DFT results

ferroelectric orthorhombic HfO₂, oxygen divacancy, charge -1, spin 1/2, on the O site with 4 Hf at a mean 2.18 Å and the O site with 4 Hf at a mean 2.18 Å, about C1 symmetry, nucleus: Hf with 6 O at 2.09 to 2.33 Å, 3.39 Å from the atom with the most spin by r²SCAN on HSE06 geometries (remark: hardly checked against measurements for such a metal; this charge is never the stable one; the electron may be partly the host's own; the orbital term is left out, and may be large; the isotropic part lacks core polarization) → isotropic hyperfine coupling constant of ¹⁷⁷Hf -20.7 MHz, ¹⁷⁷Hf anisotropic hyperfine parameter b (A∥ = a + 2b) -1.51 MHz